Computed values

CuPt₄ in I4/m, No. 87, (110)-oriented surface, 12.9 Å thick film by r2SCAN+rVV10 => surface energy 2.71 J m-2